First-principles data

Calculations on Be2PN3 (Cmc21) with MACE-MPA-0 (machine-learned potential) (remark: without LO-TO splitting) yield a highest optical phonon frequency at Γ of 1004 cm⁻¹.
Calculations on MgLaAg2Hg2 (P-3m1) with DFT-PBEsol (remark: without LO-TO splitting) yield a highest optical phonon frequency at Γ of 200 cm⁻¹.